InGaAlAs3 (space group #156) | PBEsol | bulk modulus B 66 GPa
(001) rock-salt HfN surface (space group #225), 9.1 Å film | PBEsol | density of states within about 0.2 eV of the Fermi energy 0.383 states/eV per atom
SnSi5C6 (space group P3m1), N substituting for C (site 6 of 6), 1 in 24 | r2SCAN | cell parameter a 3.157 angstrom | cell parameter along the c axis 15.56 angstrom | ⟨d⟩ from the doped site to its 4 NNs 1.949 angstrom | change in cell volume per atom -0.386 %
K2PtC2 (space group P-3m1), (11-20) surface, 12.7 Å film | PBEsol | ionization potential 2.5 eV
(10-10) NiPt surface (space group #166), 5.5 Å film | PBE | surface formation energy 1.9 J/m^2
Cd3Hg2Se2Te3 (space group #8), neutral Te-on-Se antisite (next to 4 Cd), 30-atom cell, from the pure elements | PET-OMat-S (machine-learned potential) | defect formation enthalpy ΔH_f 0.2 eV
(10-10) wurtzite InSb surface, 4.0 Å film | WC | ionization potential 4.8 eV; vs lab value: InSb (F-43m): ionisation energy = 4.8 eV (sum of gap and electron affinity)
ZrTiLi2 (space group #74) | PW91 | E_form 0.1 eV/atom
(11-20) Nb2CN surface (space group #166), 9.4 Å film | PBEsol | mean nearest-neighbour distance 2.103 angstrom | distance between the top and bottom atomic planes of the slab 7.804 angstrom | min. internuclear distance 2.036 angstrom
(111) α-CaF2 surface, 15.6 Å film | PBE (remark: doubtful: it includes the strain energy of another functional's geometry) | surface formation energy 0.3 J/m^2; vs lab value: surface energy = 0.45 J/m² ((111) face, 298 K)
VReSeS3, two-dimensional (2D) nanosheet | PET-OMat-S (machine-learned potential) | mixing energy relative to isostructural VReS4 and VReSe4 sheets 2.223 meV atom⁻¹
Cu2WP2Cl2, neutral Cl vacancy in a sheet, 28-atom cell | r2SCAN (remark: doubtful) | ionization potential 4.8 eV
(110) B2 PdCu surface (space group #221), 14.7 Å film | r2SCAN | surface formation energy 1.6 J/m^2
Si8CGe7 (space group #38), substitutional As on the Ge site (site 2 of 4), 14.3% As | PBEsol | density of states within about 0.4 eV of the Fermi energy 0.142 states/eV per atom
(110) B3 BeTe surface, 11.9 Å film | PBEsol | calculated bandgap 1.6 eV; vs lab value: bulk BeTe (F-43m): band gap = 2.8 eV
Na3Cl2Br (space group C2/m) | PBEsol | density ρ 2.603 g cm⁻³ | mean nearest-neighbour distance 2.810 angstrom | average distance from Na to its 6 nearest neighbors 2.860 angstrom